DFT results

Calculations on C5H4I2OS2 (space group C2/c) with SevenNet-0+D3(BJ) (machine-learned potential) yield a min. optical phonon freq. at Γ (imag. as negative) of 26.55 cm^-1.
With HISS+SOC, we obtain for GaAl₃P₃Bi (space group R3m) a min. optical phonon freq. at Γ (imag. as negative) of 88.01 cm^-1.
With r²SCAN+D3(BJ), we obtain for CO₂ (space group R3̄c) (external pressure of 3 GPa) a min. optical phonon freq. at Γ (imag. as negative) of 50.91 cm^-1.
With DFT (PBEsol), we obtain for B₄P₃As (space group I4̄2m) a min. optical phonon freq. at Γ (imag. as negative) of 251.7 cm^-1.
Calculations on In₄ZrTe₄ (space group P1̄) with DFT (PBEsol) yield a min. optical phonon freq. at Γ (imag. as negative) of 25.71 cm^-1.
Calculations on Pd4NiCuSn2 (space group Pmmm) (+4.5% shear strain between [010] and [001]) with DFT (PBEsol) yield a min. optical phonon freq. at Γ (imag. as negative) of 89.00 cm^-1.
Calculations on Rb4NaInLi2Te4 (space group I-42m) with DFT (r2SCAN) yield a min. optical phonon freq. at Γ (imag. as negative) of 12.25 cm^-1.
Calculations on Zn₂Hg₂STe₃ (space group R3m) with SevenNet-l3i5 (machine-learned potential) yield a min. optical phonon freq. at Γ (imag. as negative) of 20.59 cm^-1.
With SevenNet-l3i5 (machine-learned potential), we obtain for IrCuS4 (space group Cmmm) a min. optical phonon freq. at Γ (imag. as negative) of -73.84 cm^-1.
Calculations on Cu₉In₄ (space group P4̄3m) (external pressure of 2.5 GPa) with PET-OMAD-S (machine-learned potential) yield a min. optical phonon freq. at Γ (imag. as negative) of 24.08 cm^-1.
With SevenNet-0 (machine-learned potential), we obtain for Li₄ZrS₄ (space group I4̄2m) a min. optical phonon freq. at Γ (imag. as negative) of 108.2 cm^-1.
With MACE-MPA-0 (machine-learned potential), we obtain for Cs2TaBr6 (space group P-3m1) a min. optical phonon freq. at Γ (imag. as negative) of 24.49 cm^-1.